Calculated properties

Calculations on RuIr [P-6m2, No. 187] (under biaxial strain of -3% in the (0001) plane) with DFT (PBEsol) yield a cell length a of 2.627 Å, a c-axis length of 4.380 Å, a crystal density of 18.61 g cm⁻³, a mean nearest-neighbor separation of 2.627 Å, a distance from ruthenium to the closest atom in its first coordination shell of 2.627 Å and a first-shell Ru bond distance (max.) of 2.664 Å. With DFT (PBEsol), we obtain for Ce2ZrS6 [P-3m1, No. 164] a frequency of the lowest Γ-point optical mode (negative values denote imaginary frequencies) of 46.71 cm-1. With DFT (PBE), we obtain for Ca3La3Sn2 [Pmmm, No. 47] a calculated energy band gap of 0.0 eV. Calculations on Sn2GeSe3 [P-3m1, No. 164] ([11-20]–[0001] shear strain: +3%) with PET-MAD-S 1.6 (machine-learned potential) yield a strain energy E_s of 3.239 meV/atom and a τ_shear of 1.328 GPa.